Computed values

Compound	Space group	System	Theory	Remark	Result	expt.
FeCo	Amm2	-	HSE	doubtful: it relaxed to a cell whose proportions differ from the given one's by over 8%	DOS within ~0.4 eV of E_F 0.313 states/eV per atom; spin polarisation of the electronic states near the Fermi level -32.68 %; ω_max(Γ) of the simulation cell 292.8 cm-1; largest local magnetic moment (spin contribution) 3.266 Bohr magnetons; ΔE_mix vs. P63/mmc Co and P63/mmc Fe -1029 meV per atom	FeCo (CuZn type, Pm-3m): ordered moment 3 μB (for Fe, ordered state)
Sc2Co2MnFeGe4	C222, No. 21	-	MS2	not the ground state	DOS within ~0.4 eV of E_F 0.560 states/eV per atom; spin polarisation of the electronic states near the Fermi level 2.22 %; largest local magnetic moment (spin contribution) 2.766 Bohr magnetons	-
CaPd2As2P2	Immm	-	rev-vdW-DF2	-	DOS within ~0.4 eV of E_F 0.280 states/eV per atom; ω_max(Γ) of the simulation cell 415.5 cm-1	-
NbW2Mo9	Immm	+0.75% biaxial strain in the (010) plane	r²SCAN	-	DOS within ~0.4 eV of E_F 0.538 states/eV per atom; strain energy E_s 2.450 meV per atom; half-trace of the in-plane stress tensor (compression negative) 3.308 GPa	-